Q: What does DFT (r2SCAN) give for Ga4Cl7 (space group R-3m)?
A: The direction-averaged hole mass mh (harmonic mean) is 2.764 mₑ.